| Compound | Symmetry | System | Method | Remark | Result |
|---|---|---|---|---|---|
| orthorhombic Au4AgSn3 | Pmm2 | +2% axial strain in the [001] direction | DFT (r2SCAN) | - | electronic density of states near the Fermi level (within about 0.2 eV) 0.369 states/eV per atom; strain energy Es 0.596 meV/atom; tension-positive uniaxial stress 0.361 GPa |
| tetragonal RbCl2F | P4/mmm | +1% strain along the [100] axis, no transverse cell relaxation | B3LYP | without LO-TO splitting | highest phonon wavenumber at q = 0 (without LO–TO splitting) 464 cm⁻¹ |
| cubic OsGa | Pm-3m | - | DFT-PBEsol | without LO-TO splitting | highest phonon wavenumber at q = 0 (without LO–TO splitting) 208 cm⁻¹ |
| tetragonal KAuSi2 | P4/mmm | - | DFT (r2SCAN) | - | mh* (harmonic average over directions) 0.500 m₀ |
| orthorhombic GeTiO4 | Cmmm | lattice parameters set to GeSiO4 values | DFT-PBEsol | - | softest optical mode frequency at q = 0 (negative if unstable) -134.8 cm⁻¹ |
| tetragonal BeHg2Zn2Se5 | I-4m2 | -1.2% axial strain in the [100] direction | DFT (r2SCAN) | without LO-TO splitting | highest phonon wavenumber at q = 0 (without LO–TO splitting) 477 cm⁻¹ |
| tetragonal Mg2SiGeAs4 | I-4 | - | DFT-PBEsol | - | Debye temperature derived from elastic moduli 297.8 K |
| monoclinic SnGe3S8 | C2/m | - | PET-MAD-S 1.6+D3(BJ) (machine-learned potential) | - | GH 25.27 GPa; Young's modulus (Voigt–Reuss–Hill average) 64.77 GPa; νH 0.281 |
| orthorhombic Ge2Sn4SiC | Amm2 | - | DFT (LDA) | - | electronic density of states near the Fermi level (within about 0.2 eV) 0.155 states/eV per atom |
| Sr4MgCdP2As2 | Pm | - | SevenNet-l3i5 (machine-learned potential) | without LO-TO splitting | highest phonon wavenumber at q = 0 (without LO–TO splitting) 286 cm⁻¹ |
| monoclinic AlInSi2S6 | Cm | - | rVV10 | - | softest optical mode frequency at q = 0 (negative if unstable) 56.44 cm⁻¹ |
| rhombohedral PtTe | R-3m | +1.6% (0001) biaxial strain, out-of-plane dimension fixed | optB88-vdW | - | softest optical mode frequency at q = 0 (negative if unstable) 81.77 cm⁻¹ |
| orthorhombic ScSeO | Cmce | - | r2SCAN-L | - | electronic density of states near the Fermi level (within about 0.4 eV) 0.185 states/eV per atom |
| tetragonal CaCu2Ag2 | I4/mmm | - | HSEsol+SOC | - | electronic density of states near the Fermi level (within about 0.2 eV) 0.325 states/eV per atom |
| monoclinic TlAsF4 | C2 | - | DSH+SOC | - | calculated VBM–CBM gap 7.5 eV |
| NaRh3B | P6/mmm | on the lattice of NaPt3B | DFT-PBEsol | - | electronic density of states near the Fermi level (within about 0.2 eV) 1.087 states/eV per atom |
| cubic AgBC4N4 | P-43m | - | HSE06+BSE | - | lowest direct exciton binding energy 1.861 eV; energy of the lowest optically active exciton 4.325 eV; n_BSE(589 nm) 1.679 |
| cubic Y3AlN | Pm-3m | - | hybrid DFT (HSE06) | - | calculated VBM–CBM gap 0.0 eV |
| TiV2Ga3 | Cmmm | +2.4% uniaxial strain along [010] | DFT (LDA) | - | V/N 14 Å^3/atom |
| Ca2Pb3O8 | C2/m | at 15 GPa | MACE-MPA-0+D3(BJ) (machine-learned potential) | - | V/N 14 Å^3/atom |
| tetragonal TaPt6Sn | P4/mmm | - | DFT (r2SCAN) | - | electronic density of states near the Fermi level (within about 0.2 eV) 0.482 states/eV per atom |
| InAl3N4 | P3m1 | - | DFT-PBEsol | - | V/N 12 Å^3/atom |
| orthorhombic Ca2RhNiZn | Imm2 | at a pressure of 9 GPa | HISS | - | calculated VBM–CBM gap 0.0 eV |
| tetragonal Ti2CuIn | P4/mmm | lattice parameters set to Ti2PdIn values | HISS | doubtful | max. atomic spin moment ms 0.998 Bohr magnetons |
| monoclinic TiZrSnS6 | Cm | +1.6% (001) biaxial strain, out-of-plane dimension fixed | r2SCAN+D3(BJ) | - | softest optical mode frequency at q = 0 (negative if unstable) -40.87 cm⁻¹ |
| Zr3Ge | Pm-3m | - | PET-MAD-S 1.6 (machine-learned potential) | - | V/N 20 Å^3/atom |
| rhombohedral In2BiTe | R-3m | - | hybrid DFT (HSE06) | - | calculated VBM–CBM gap 0.0 eV |
| NbRuSb half-Heusler | - | under biaxial strain of -3.6% in the (001) plane | DFT-PBEsol | - | V/N 18 Å^3/atom |
| tetragonal Li2BeSnS4 | I-4 | - | DFT (r2SCAN) | - | heat of formation -1.1 eV/atom |
| NiAs-type MgSe | P63/mmc | +0.75% biaxial strain in the (0001) plane | HSE12 | - | V/N 20 Å^3/atom |
| tetragonal LuCuOTe | P4/nmm | - | DFT-PBEsol | doubtful: two programs disagree under PBEsol | average electronic part of the relative permittivity 9.615; static refractive index n(0) averaged over directions 3.101; double refraction (ne − no) -0.244 |
| trigonal MgCdZn4O6 | P3m1 | - | DFT-PBEsol | without LO-TO splitting | highest phonon wavenumber at q = 0 (without LO–TO splitting) 597 cm⁻¹ |